Simulation summary

When CaKF₃ (space group Pm3̄m, #221) is calculated with PBEsol, the lowest optical phonon at the zone centre (negative if imaginary) is -50.36 cm⁻¹. We ran PBEsol on ordered Mg₀.₅Zn₀.₅O (space group R3̄m, #166) and found that its lowest optical phonon at the zone centre (negative if imaginary) is 163.1 cm⁻¹. When antifluorite Na2Se (space group Fm-3m) (at 2 GPa) is calculated with PBEsol, the lowest optical phonon at the zone centre (negative if imaginary) is 181.4 cm⁻¹, the mean lattice thermal conductivity at 300 K is 6.615 W/(m K) and the mean lattice thermal conductivity at 300 K with a single isotope of each element is 6.710 W/(m K). When Ga₂RuNb (space group I4̄m2, #119) (in the unit cell of NbRuAl₂) is calculated with PBEsol, the lowest optical phonon at the zone centre (negative if imaginary) is 103.7 cm⁻¹.